Computed values

Formula & Case & Functional & Remark & Result \\
\hline
AlN (aluminium nitride) & defect pair of an Y substitutional on Al and a Zr substitutional on Al, charge 0, spin 1/2, about Cs symmetry, nucleus: Al with 4 N at 1.86 to 1.90 Å, 3.21 Å from the atom with the most spin, mean of 2 alike & r2SCAN on HSE06 geometries & the isotropic part lacks core polarization & isotropic hyperfine parameter a for ²⁷Al 17.8 MHz; axial part b of the aluminum-27 hyperfine interaction (A∥ = A$_{iso}$ + 2b) 1.22 MHz \\
step 1,3-cyclohexadiene* → cyclo[CH$_{2}$CHCHCHCHCH]* + H* on Mo(110) bearing a precoverage of 2.7 CH$_{2}$CHCH$_{2}$ per nm² & 1.12 nm² cell, chd: 1,3-cyclohexadiene & rev-vdW-DF2 & the layer rearranges into a higher form than its reference, and a lower one may exist & C–H distance in the transition state, breaking bond 1.48 Å; transition-state imaginary-mode wavenumber with immobile slab atoms, sign dropped 972 cm-1; Bader charge on the adsorbate in the transition state (net) -1.18 e; E$_{ZPE}$(TS) − E$_{ZPE}$(IS) -0.15 eV \\
amorphous GeSe & reaction Ge-Ge + HCl → Ge-Cl + H-Ge of one molecule with one Ge-Ge bond, lowest found in a search over such bonds & rev-vdW-DF2 on r2SCAN+rVV10 geometries & the same calculation in r2SCAN+rVV10 missed its lab check on reaction energies; a learned potential made the glass & overall reaction energy from the free gas molecule and guest-free glass to the product (negative if downhill) -0.40 eV \\
transition state for the gas-phase ligand-exchange reaction RuOF$_{4}$ + AlH(CH$_{3}$)$_{2}$ → RuH(O)F$_{3}$ + Al(CH$_{3}$)$_{2}$F & reaction path with 2S+1 = 1 & ωB97X-D3(BJ) & - & interatomic distance R(Al-F) of the incipient bond 2.07 Å; Mayer bond order of the forming Al-F bond 0.23 \\